Task: estimate the r2SCAN+rVV10 result for hexagonal RbTa2PSe2(0001) surface in P6_3/mmc.
Answer: E_surf 0.42 J/m2

Q: What does r2SCAN+rVV10 give for the (22-1) surface of RaBeSe2 in C2/c?
A: The E_surf is 0.45 J/m2.